r2SCAN+D3(BJ)-ATM gives monoclinic Pt2TiS3Se3 (Cm, No. 8) ((001) in-plane biaxial strain of -1.5%) a calculated band gap of 0.6 eV.
BEEF-vdW predicts that monoclinic Fe2CaI6 (C2/m, No. 12) (with the lattice vectors of PbFe2I6) has a calculated band gap of 0.0 eV.